DFT results

Si–Sb bond rupture of SiF3–SbH2, a Si:Sb cluster model, by water-solvated HF2⁻, with 3 extra explicit water molecules and 1 M etchant, via an associative route
functional: ωB97M-V/SMD//B3LYP-D4
remark: this method missed its lab check
electronic energy of the fourth transition state relative to the separated reactants (H transfer): -69.2 kJ/mol
electronic energy of the product complex relative to the separated reactants: -189.7 kJ/mol

aqueous cleavage of the Ti-N bond of Ti(OOH)(OH)2-NHTi(OH)3 (a cluster model of titanium nitride in peroxide) by H2O2 (keeping its O-O bond), plus 3 explicit H2O, etchant conc. 1 M, route beginning with attachment of the incoming group to the metal
functional: ωB97M-V/SMD//B3LYP-D4
remark: this method missed its lab check; the vibrations don't confirm a saddle; includes the metal's uptake of water; the metal may hold too few waters; forms with a further bridge, which can be much lower, were left out
electronic energy of the fourth transition state relative to the separated reactants (Ti-N breaks): -77.1 kJ/mol